Simulation summary

compound & space group & functional & average interband contribution to Im(ε) in the 800–2500 nm range \\
\hline
Ga1 Ir4 Ta3 & Pmmm, No. 47 & DFT-r2SCAN & 25 \\
Mn3 Mo1 Ti2 & P4/mmm, No. 123 & DFT-r2SCAN & 33 \\
Al4 Ga1 Ir5 & P4/mmm, No. 123 & DFT-r2SCAN & 25 \\
La1 Ni2 Sn2 & I4/mmm, No. 139 & DFT-r2SCAN & 16 \\
Al1 Co1 La1 & P21/c, No. 14 & DFT-r2SCAN & 29 \\
Mo1 Ru5 Sc4 & P4/mmm, No. 123 & DFT-r2SCAN & 31 \\
Ag6 Au5 In1 & Immm, No. 71 & DFT-r2SCAN & 21 \\
Mo1 Ni2 Rh1 & Pnma, No. 62 & DFT-r2SCAN & 57 \\
In4Sn4Bi & I4/mmm & DFT-r2SCAN & 84 \\
Al12 Eu3 Rh4 & P63/mmc, No. 194 & DFT-r2SCAN & 31 \\
Ru2In2Ga & P4/mbm & DFT-r2SCAN & 17 \\
As2 S1 Sc6 Se3 & C2/m, No. 12 & DFT-r2SCAN & 11 \\
Co1 La1 Si3 & I4mm, No. 107 & DFT-r2SCAN & 30 \\
Sc2Ir12Si7 & P-6 & DFT-r2SCAN & 32 \\
ScMg4Au5 & P4/mmm & DFT-r2SCAN & 39 \\
Co5 Pt1 & P-62m, No. 189 & DFT-r2SCAN & 36 \\
Ca2Au3ZnSn4 & P-4m2 & DFT-r2SCAN & 27 \\
In5 Rh1 Y3 & P-62m, No. 189 & DFT-r2SCAN & 26 \\
Mg1 Pt1 Sr1 & P-62m, No. 189 & DFT-r2SCAN & 32 \\
In1 Rh4 Ta3 & Pmma, No. 51 & DFT-r2SCAN & 52 \\
Y4MgRuZn2 & R-3m & DFT-r2SCAN & 30 \\
Ag1 Au6 Ga1 & Amm2, No. 38 & DFT-r2SCAN & 48 \\
Pd2Pt9In & P4/mmm & DFT-r2SCAN & 73 \\
Fe3 Ge1 Mg2 & P63/mmc, No. 194 & DFT-r2SCAN & 34 \\
Cu7Ag & Cmmm & DFT-r2SCAN & 3.9 \\
Hf2 Ta1 Zn6 & P6/mmm, No. 191 & DFT-r2SCAN & 24 \\
Ga2 Ir2 Rh1 Sn1 Y3 & Amm2, No. 38 & DFT-r2SCAN & 39 \\
Ga1 Ru4 V3 & Pmmm, No. 47 & DFT-r2SCAN & 32 \\
Ta3AsS3 & P63/m & DFT-r2SCAN & 16 \\
Hf2 Ir1 Ru1 & P4/mmm, No. 123 & DFT-r2SCAN & 24 \\
YRh2B & Cmcm & DFT-r2SCAN & 40 \\
C2 N1 V6 & P-3m1, No. 164 & DFT-r2SCAN & 48 \\